Calculated properties

We ran HISS on N on O's site near the interface of amorphous HfO2 on amorphous InGaZn4O7 (0.7 Å into the amorphous HfO2 from interface 2, at a site bonded to 3 Hf) (remark: one site in one model; shallow levels aren't counted; the defect moves or rebonds away from this site; includes a wider rearrangement of the stack; a more oxidized form may be more stable; its depth differs with its charge) and found that its equilibrium charge state for E_F = E_VBM of a-InGaZn4O7 is 5 e and its q(E_F = E_CBM), a-InGaZn4O7 is -1 e.